r2SCAN run on BaY2GeN4 in Cmcm, at 300 K finished: wavenumber below which modes carry 50% of the heat in a polycrystal with 100 nm grains = 102 1/cm, wavenumber below which modes carry 90% of the heat in a polycrystal with 100 nm grains = 288 1/cm
r2SCAN run on ErPS in Pnma finished: largest ωLO among the polar modes = 396 1/cm